DFT results

According to r2SCAN+U, sodium calcium plutonium chloride (NaCaPuCl6) [P-31c, trigonal] has a depth of the other spin channel's band edge below the valence band maximum of 1.69 eV and an opposite-spin conduction band edge above the CBM of 1.67 eV.

According to r²SCAN, cerium uranium neptunium nitride (Ce2UNpN4) [P2/m, monoclinic] has a shortest U–N distance of 2.36 Å, a shortest Np–N distance of 2.45 Å and a shortest Ce–N distance of 2.55 Å.

According to r2SCAN+U, actinium cobalt protactinium oxide (AcCo2PaO6) [R-3, rhombohedral] has a N_V (300 K) of 1.3e+20 cm⁻³, a separation of the two highest valence bands in the VBM spin channel of 0.00 eV and a separation of the valence-band edges of the two spin channels of 0.17 eV.

At the r2SCAN+rVV10 level, GaPoI [Pnnm, orthorhombic] shows a Ga 4s PDOS per atom integrated over occupied states of 1.2, an occupied Ga 4s band centre relative to the VBM of -6.31 eV, a Ga 4p PDOS per atom integrated over occupied states of 1.9, a Po 6p PDOS per atom integrated over occupied states of 3.9, an occupied Po 6p band centre relative to the VBM of -2.32 eV and an I 5p PDOS per atom integrated over occupied states of 5.3.

According to r²SCAN, MgPdAu6 intermetallic [Fmmm, orthorhombic] has an ε″ (interband, 3 eV) of 9.7 and an ε″ (interband, 5 eV) of 4.9.

At the r²SCAN level, NbO(AsO4) [Pna21, orthorhombic] shows an electron effective mass of 1.20 m_e.

According to r²SCAN, barium gold germanide (BaAu11Ge) [C2/m, monoclinic] has a reflectivity for light of wavelength 450 nm of 50 %, a reflectivity for light of wavelength 550 nm of 62 %, a reflectivity for light of wavelength 633 nm of 67 % and a reflectivity for light of wavelength 650 nm of 67 %.

According to r²SCAN, NdCo2Al8 [Pbam] (remark: metallic, and in good metals electrons carry most of the heat) has a Pugh ratio (K/G) of 1.45, a longitudinal speed of sound of 6.90 km/s, a transverse wave speed c_T of 4.13 km/s, a mean sound velocity v_m of 4.57 km/s, a Debye temperature of 540 K and a minimum lattice thermal conductivity of 1.3 W/mK.

According to r2SCAN+rVV10, rubidium beryllium titanium selenide (Rb2BeTiSe4) [Fddd, orthorhombic] has an electron effective mass along the a axis of 0.86 m_e, an electron mass parallel to the c-axis of 3.4 m_e and a b-axis electron effective mass of 3.7 m_e.

At the r2SCAN+U shifted to the HSE06 gap level, K2Fe(PO4)2 [P-3] shows a computed energy difference ΔE (absorption onset minus band gap) of 0.00 eV, a threshold energy for direct absorption of 10 per micrometer of 0.62 eV, a direct-transition absorption coefficient α(589 nm) of 0.44 per μm and an ideal solar conversion efficiency of a 0.5 micron thick PV cell without phonon-assisted absorption of 13.2 %.

At the r²SCAN level, Y6MgRh2 intermetallic [Immm, orthorhombic] shows a computed band gap of 0.00 eV.

According to r²SCAN, inverse Heusler Fe2RuGe has a CIE L* of 82, a color coordinate a* of -1, a CIE b* of 12 and a chroma C* of 12.

At the r²SCAN level, lanthanum tantalum iridium silicide (La2TaIr4Si3) [P-4m2, tetragonal] shows a density of states at the Fermi level with spin-orbit coupling of 0.63 per eV per atom and a cohesive energy E_c including the spin-orbit interaction of 6.49 eV/atom.

According to r²SCAN, La3MgIr intermetallic [P-1, triclinic] has an elastic constant C24 of 0.5 GPa, an elastic constant C25 of 5.2 GPa, an elastic constant C26 of 11.2 GPa, an elastic constant C34 of -0.4 GPa, an elastic constant C35 of 8.8 GPa and an elastic constant C36 of 7.3 GPa.

At the r²SCAN level, SrCaAu2 intermetallic [Amm2, orthorhombic] shows a λ_dip (reflectance) of 510 nm and a reflectivity at the dip of 35 %.

At the r2SCAN+rVV10 level, rubidium silver magnesium chloride (Rb2Ag2MgCl6) [R-3m, rhombohedral] shows a volume of 27.9 Å³/atom.